{"formula": "lutetium bismuth oxide (LuBiO3)", "sg": "No. 148", "case": "at 4 GPa", "xc": "DFT-r2SCAN", "calculated bandgap [eV]": 2.9}
{"formula": "La2ScInN4", "sg": "P4/mmm", "case": "on the lattice of Y2ScInN4", "xc": "DFT-HSE06", "calculated bandgap [eV]": 0.0}
{"formula": "As5P3", "sg": "No. 156", "case": "+1% uniaxial strain along [11-20]", "xc": "N12", "calculated bandgap [eV]": 0.0}
{"formula": "yttrium palladium arsenide (YPdAs)", "sg": "No. 216", "xc": "r²SCANh", "calculated bandgap [eV]": 0.9}
{"formula": "In2Sb2S3Se3", "sg": "R3m", "xc": "DSH", "calculated bandgap [eV]": 1.3}
{"formula": "copper zinc tin sulfide (Cu2ZnSnS4)", "sg": "No. 82", "case": "+2.4% biaxial strain in the (001) plane, other dimensions held", "xc": "LDA+U", "calculated bandgap [eV]": 0.3}
{"formula": "ordered Ba0.5Sr0.5SnSe2", "sg": "No. 10", "xc": "evGW0@r²SCAN", "calculated bandgap [eV]": 1.6}
{"formula": "intermetallic YPd2Al", "sg": "No. 194", "xc": "DFT-HSE06", "calculated bandgap [eV]": 0.0}
{"formula": "GeS2", "sg": "No. 122", "case": "+2.4% biaxial strain in the (110) plane, other dimensions held", "xc": "rev-vdW-DF2", "remark": "doubtful: it relaxed to a cell whose proportions differ from the given one's by over 8%", "calculated bandgap [eV]": 2.1, "lab value": "unstrained GeS2 (amorphous): optical gap = 3.07 eV (298 K, Tauc gap)"}
{"formula": "Sr2BiSbO6", "sg": "No. 148", "xc": "DFT-HSE06", "calculated bandgap [eV]": 3.3}
{"formula": "ordered Mg0.5Hg0.5Te", "sg": "No. 38", "xc": "DFT-r2SCAN", "calculated bandgap [eV]": 0.8}
{"formula": "TaWSe2Te2", "sg": "No. 156", "case": "-1% biaxial strain in the (0001) plane", "xc": "DFT-HSE06", "calculated bandgap [eV]": 0.0}